First-principles data

Calculations on CaMgS2 (P3m1) with r²SCAN+rVV10 yield a density ρ of 2.30 g/cc, a signed distance to the hull of all other phases (positive above) of 154 meV per atom and a cohesive energy of 4.48 eV atom⁻¹.
Calculations on Ba9H2F16 (I4/mmm) with r²SCAN+rVV10 yield a density ρ of 4.83 g/cc, a signed distance to the hull of all other phases (positive above) of 6 meV per atom and a cohesive energy of 5.24 eV atom⁻¹.
With r²SCAN+U, we obtain for KNaCu2O4 (Pmmn) a density ρ of 3.53 g/cc and a signed distance to the hull of all other phases (positive above) of 20 meV per atom.
With DFT (r2SCAN), we obtain for Ca2Y4Ir4Ge3Si3 (Cm) a density ρ of 7.95 g/cc, a cohesive energy of 5.66 eV atom⁻¹ and a D(EF) of 0.448 per eV per atom.
Calculations on Al5B8 (I4/mmm) with DFT (r2SCAN) yield a density ρ of 2.85 g/cc, a signed distance to the hull of all other phases (positive above) of 386 meV per atom, a cohesive energy of 4.86 eV atom⁻¹ and a D(EF) of 0.18 per eV per atom.
With DFT (r2SCAN), we obtain for L21 Fe2TiGe a density ρ of 8.18 g/cc, a signed distance to the hull of all other phases (positive above) of 95 meV per atom and a cohesive energy of 4.76 eV atom⁻¹.
With DFT (r2SCAN), we obtain for CuTcO4 (I-4) a density ρ of 3.03 g/cc, a signed distance to the hull of all other phases (positive above) of 36 meV per atom and a cohesive energy of 4.84 eV atom⁻¹.
With r²SCAN+rVV10, we obtain for Ag3ScIn2Te6 (I-42d) a density ρ of 5.63 g/cc, a signed distance to the hull of all other phases (positive above) of 65 meV per atom and a cohesive energy of 3.28 eV atom⁻¹.
With DFT (r2SCAN), we obtain for TiVN2 (R-3m) a density ρ of 5.68 g/cc, a signed distance to the hull of all other phases (positive above) of 27 meV per atom, a cohesive energy of 6.36 eV atom⁻¹ and a D(EF) of 0.12 per eV per atom.
With rev-vdW-DF2, we obtain for GaBrCl (C2/m) a density ρ of 3.44 g/cc and a signed distance to the hull of all other phases (positive above) of 38 meV per atom.
Calculations on K2BiS2 (P21/c) with r²SCAN+rVV10 yield a density ρ of 3.62 g/cc, a signed distance to the hull of all other phases (positive above) of 115 meV per atom and a cohesive energy of 3.07 eV atom⁻¹.
With r²SCAN+rVV10, we obtain for Sn4As2Se (R-3m) a density ρ of 6.50 g/cc, a signed distance to the hull of all other phases (positive above) of 29 meV per atom, a cohesive energy of 3.41 eV atom⁻¹ and a D(EF) of 0.21 per eV per atom.
Calculations on Ca2CdO3 (C2/c) with DFT (r2SCAN) yield a density ρ of 4.94 g/cc, a signed distance to the hull of all other phases (positive above) of -1 meV per atom and a cohesive energy of 4.87 eV atom⁻¹.
With DFT (r2SCAN), we obtain for LiAlSi2N4 (Pc) a density ρ of 3.13 g/cc, a signed distance to the hull of all other phases (positive above) of 3 meV per atom and a cohesive energy of 5.60 eV atom⁻¹.
Calculations on Y10Rh3Pd27 (I4/m) with DFT (r2SCAN) yield a density ρ of 9.88 g/cc, a signed distance to the hull of all other phases (positive above) of 26 meV per atom, a cohesive energy of 5.03 eV atom⁻¹ and a D(EF) of 0.43 per eV per atom.
With DFT (r2SCAN), we obtain for Y2IrO6 (P42/mnm) a density ρ of 6.38 g/cc, a signed distance to the hull of all other phases (positive above) of 74 meV per atom and a cohesive energy of 6.03 eV atom⁻¹.
With r²SCAN+rVV10, we obtain for ordered IrTe1.5Se1.5 (Fdd2) a density ρ of 9.06 g/cc, a signed distance to the hull of all other phases (positive above) of 13 meV per atom and a cohesive energy of 4.13 eV atom⁻¹.
Calculations on GeNb4Se8 (P63mc) with r²SCAN+rVV10 yield a density ρ of 5.86 g/cc, a signed distance to the hull of all other phases (positive above) of 43 meV per atom, a cohesive energy of 4.95 eV atom⁻¹ and a D(EF) of 0.43 per eV per atom.
Calculations on Cu6InO8 (Fm-3m) with DFT (r2SCAN) yield a density ρ of 5.42 g/cc, a signed distance to the hull of all other phases (positive above) of 15 meV per atom, a cohesive energy of 4.15 eV atom⁻¹ and a D(EF) of 0.15 per eV per atom.
Calculations on Fe3CrN4 (P-4m2) with DFT (r2SCAN) yield a density ρ of 5.27 g/cc, a signed distance to the hull of all other phases (positive above) of 46 meV per atom, a cohesive energy of 4.86 eV atom⁻¹ and a D(EF) of 0.16 per eV per atom.
With DFT (r2SCAN), we obtain for BiAl(BO3)2 (P63/m) a density ρ of 5.73 g/cc, a signed distance to the hull of all other phases (positive above) of 19 meV per atom and a cohesive energy of 6.00 eV atom⁻¹.
With DFT (r2SCAN), we obtain for Nb11VSi11B (Amm2) a density ρ of 6.48 g/cc, a signed distance to the hull of all other phases (positive above) of 93 meV per atom, a cohesive energy of 6.11 eV atom⁻¹ and a D(EF) of 0.47 per eV per atom.
With DFT (r2SCAN), we obtain for LaRu2SiC (Cmcm) a density ρ of 7.88 g/cc, a signed distance to the hull of all other phases (positive above) of -16 meV per atom, a cohesive energy of 6.37 eV atom⁻¹ and a D(EF) of 0.52 per eV per atom.
With r²SCAN+rVV10, we obtain for Ba4Y2O5 (P4/mmm) a density ρ of 4.48 g/cc, a cohesive energy of 5.69 eV atom⁻¹ and a D(EF) of 0.174 per eV per atom.